Calculated properties

compound & space group & theory & crystal lattice energy [kJ/mol] & non-dispersion-corrected lattice energy [kJ/mol] \\
\hline
F4 O2 P2 & P2$_1$/m & r²SCAN+rVV10 & 68.0 & 33.0 \\